Calculated properties

[HSE06] beta-Si3N4 (P63/m), Mg on Si's site next to Ti on Si's site, charge -1, spin 1/2, about C1 symmetry, nucleus: N with 2 Si at 1.74 Å and 1 Mg at 2.02 Å, with the most spin: ¹⁴N isotropic hyperfine coupling constant = 23.6 MHz, nitrogen-14 anisotropic hyperfine parameter (A∥ − a)/2 = 36.0 MHz, C_Q(¹⁴N) = 4.95 MHz, electric field gradient asymmetry parameter = 0.70, integrated spin magnetization in the atom's Voronoi volume = 0.744 electrons, s-projected spin magnetization within the atom's PAW sphere = 0.018 electrons
[RPBE] W diffusion along the symmetric tilt grain boundary of hcp Ru with boundary plane (11-23) and tilt axis [1-100] (remark: the same calculation in r2SCAN missed its lab check; may depend on the cell's width): change in diffusion activation energy from bulk to boundary (direction of lowest activation energy) = -2.34 eV, E_a,gb(min) − E_a,bulk + ΔE_seg = -2.61 eV